{"formula": "ZnInAlO4", "sg": "Imma, #74", "case": "Ni on the In site, site fraction 1/4", "xc": "DFT-HSE06", "remark": "doubtful", "theoretical widest gap near the Fermi level [eV]": 1.822, "theoretical gap between filled and empty levels [eV]": 1.822}
{"formula": "calcium dichloride", "sg": "Fm-3m, #225", "case": "Br on the Cl site, site fraction 1/32", "expt.": "undoped CaCl2 (Pnnm): band gap 10.5 eV (single crystal, XPS and quantum yield)", "xc": "DFT-r2SCAN", "theoretical widest gap near the Fermi level [eV]": 5.302, "theoretical gap between filled and empty levels [eV]": 5.302}
{"formula": "WMoS3Se", "sg": "P3m1, #156", "case": "neutral vacancy on the S sublattice (site 3 of 6), 36 atoms/cell", "xc": "HSE06@PBE", "remark": "doubtful", "theoretical widest gap near the Fermi level [eV]": 0.633}
{"formula": "GeSc2SeTe3", "sg": "Imm2, #44", "case": "neutral vacancy on the Se sublattice, 35 atoms/cell", "xc": "DFT-HSE06", "remark": "doubtful", "theoretical widest gap near the Fermi level [eV]": 0.624, "net spin moment of the cell [μB]": 0.000}